{"formula": "aqueous Zr–N bond cleavage by H2O in Zr(OH)₃-NHZr(OH)₃ (oxidized Zr nitride surface cluster)", "case": "3 further explicit waters, in pure water, hydrolysis", "xc": "ωB97M-V/C-PCM//B3LYP-D4", "remark": "this method missed its lab check; no saddle was found, so a constrained structure stands in for it; includes the metal's uptake of water; the metal may hold too few waters; forms with a further bridge, which can be much lower, were left out", "relative Gibbs free energy of the Zr–N cleavage TS at 25 °C (separated reactants = 0) [kJ mol⁻¹]": -143.2}
{"formula": "Si(SiH₃)₃-Cl + OH⁻ (Si-Cl cleavage in water, cluster model of halogen-etched Si)", "case": "2 further explicit waters, etchant at 1 mol/L, direct path with no adduct", "xc": "LC-ωPBE-D3(BJ)/SMD//B3LYP-D4", "remark": "this method missed its lab check; no saddle was found, so a constrained structure stands in for it", "Gibbs free energy of the transition state (Si–O formation, Si–Cl cleavage and H transfer) relative to the separated reactants at 25 °C [kJ mol⁻¹]": 36.9}
{"formula": "Ge–H bond oxidation in GeH(GeH₃)₂-H (germanium cluster model) by aqueous Br₂", "case": "3 further explicit waters, etchant at 1 mol/L, one-step oxidation", "xc": "PBE0-D3(BJ)/SMD//B3LYP-D4", "remark": "this method missed its lab check; no saddle was found, so a constrained structure stands in for it", "ΔG‡ relative to separated reactants (Ge-Br and H-Br forming, Ge-H and Br-Br breaking, 25 °C) [kJ mol⁻¹]": 31.6}
{"formula": "Ge-Ge bond oxidation by aqueous peracetic acid (Ge cluster model Ge(GeH₃)₂(OH)-GeH₃)", "case": "3 further explicit waters, etchant at 1 mol/L, one-step oxidation", "xc": "r2SCAN-D4/SMD//B3LYP-D4", "remark": "this method missed its lab check", "transition-state Gibbs free energy relative to separated reactants, formation of 2 Ge-O bonds with Ge-Ge and O-O cleavage and H transfer at 25 °C [kJ mol⁻¹]": 79.6}
{"formula": "acid hydrolysis of the W–O bond in the WO₃ cluster model WO₂(OH)-OWO₂OH by aqueous H₃O⁺", "case": "1 further explicit water, etchant at 1 mol/L, hydrolysis", "xc": "PBE0-D3(BJ)/SMD//B3LYP-D4", "remark": "this method missed its lab check; in ωB97M-V/SMD it lies below a neighboring minimum, so is no barrier from that side; includes the metal's uptake of water; the metal may hold too few waters; with so few waters the separated reactants lie too high, so the etchant seems too reactive; forms with a further bridge, which can be much lower, were left out", "relative Gibbs free energy of the W–O cleavage TS at 25 °C (separated reactants = 0) [kJ mol⁻¹]": 53.9}